Calculated properties

Calculations on a neutral missing lead atom (v(Pb)) (site 2 of 4) in ordered PbS0.5Se0.375Te0.125 in P-1 (32-atom supercell) with DFT (r2SCAN) yield an average outward displacement of the defect's nearest neighbors of 0.076 Å and a largest atomic shift in the host crystal of 0.238 Å.

Calculations on a neutral F vacancy (site 2 of 3) in ZnVF5 in C2/c (28-atom cell) with DFT (r2SCAN) yield an average outward displacement of the defect's nearest neighbors of 0.250 Å and a largest atomic shift in the host crystal of 0.543 Å.

With DFT (r2SCAN), we obtain for a neutral missing oxygen atom (v(O)) (next to 2 Cd and 2 Zn) in ordered Cd0.5Zn0.5O in Cmmm (32-atom supercell) an average outward displacement of the defect's nearest neighbors of -0.132 Å and a largest atomic shift in the host crystal of 0.340 Å.

Calculations on a neutral N vacancy (next to 1 Al, 2 Ga and 1 In) in InGa3Al2N6 in P2 (24-atom cell) with DFT (r2SCAN) yield an average outward displacement of the defect's nearest neighbors of -0.031 Å and a largest atomic shift in the host crystal of 0.388 Å.

With DFT (r2SCAN), we obtain for a neutral missing gallium atom (v(Ga)) (site 3 of 6) in AsGa6InSb6 in P1 (42-atom supercell) an average outward displacement of the defect's nearest neighbors of -0.259 Å and a largest atomic shift in the host crystal of 0.309 Å.

Calculations on a neutral palladium-on-tungsten antisite (Pd(W)) in Mg2Pd9W in P4/mmm (48-atom supercell) with DFT (r2SCAN) yield an average outward displacement of the defect's nearest neighbors of 0.051 Å and a largest atomic shift in the host crystal of 0.055 Å.

With DFT (r2SCAN), we obtain for a neutral missing oxygen atom (v(O)) in CoO6RhSr in P312 (27-atom supercell) an average outward displacement of the defect's nearest neighbors of 0.143 Å and a largest atomic shift in the host crystal of 0.299 Å.

With DFT (r2SCAN), we obtain for a neutral Si-on-Mg antisite (site 2 of 2) in Mg2YSi2 in P4/mmm (30-atom cell) an average outward displacement of the defect's nearest neighbors of -0.064 Å and a largest atomic shift in the host crystal of 0.173 Å.

With DFT (r2SCAN), we obtain for a neutral missing magnesium atom (v(Mg)) in ordered Mg0.5Cd0.5S0.5Te0.5 in I212121 (32-atom supercell) an average outward displacement of the defect's nearest neighbors of -0.126 Å and a largest atomic shift in the host crystal of 0.272 Å.

Calculations on a neutral missing nitrogen atom (v(N)) (site 1 of 3) in AsIn4N3 in P3m1 (32-atom supercell) with DFT (r2SCAN) yield an average outward displacement of the defect's nearest neighbors of -0.085 Å and a largest atomic shift in the host crystal of 0.181 Å.

Calculations on a neutral gallium-on-aluminum antisite (Ga(Al)) (site 1 of 4) in ordered In0.125Ga0.375Al0.5P in R3m (48-atom supercell) with DFT (r2SCAN) yield an average outward displacement of the defect's nearest neighbors of -0.001 Å and a largest atomic shift in the host crystal of 0.003 Å.

Calculations on a neutral missing niobium atom (v(Nb)) in HfNb2O9Sr3 in P4/mmm (30-atom supercell) with DFT (r2SCAN) yield an average outward displacement of the defect's nearest neighbors of 0.104 Å and a largest atomic shift in the host crystal of 0.316 Å.

Calculations on a neutral missing vanadium atom (Va(V)) in N4Nb2TaV in P3m1 (32-atom supercell) with DFT (r2SCAN) yield an average outward displacement of the defect's nearest neighbors of 0.113 Å and a largest atomic shift in the host crystal of 0.139 Å.

With r2SCAN+rVV10, we obtain for a neutral missing manganese atom (v(Mn)) in Cl4GeMn in C2/m (36-atom supercell) an average outward displacement of the defect's nearest neighbors of 0.151 Å and a largest atomic shift in the host crystal of 0.812 Å.

With DFT (r2SCAN), we obtain for a neutral N vacancy (next to 5 Ti and 1 V) in Ti5VC3N3 in Pm (24-atom cell) an average outward displacement of the defect's nearest neighbors of 0.081 Å and a largest atomic shift in the host crystal of 0.098 Å.

Calculations on a neutral missing silicon atom (v(Si)) (8-fold site) in CaSi3Zn4 in P4/mmm (32-atom supercell) with DFT (r2SCAN) yield an average outward displacement of the defect's nearest neighbors of -0.175 Å and a largest atomic shift in the host crystal of 0.177 Å.